DFT results

According to r2SCAN meta-GGA, a Janus monolayer of SnS-type SiGeS2 with the SiS half above and the GeS half below (relaxed from a polar start) (remark: not checked against measurements; the polarization's branch is taken from another method; another form is lower than the polar one) has an in-plane 2D polarization of 607 pC/m and an effective charge of a metal atom over its polar displacement of 3.8 e.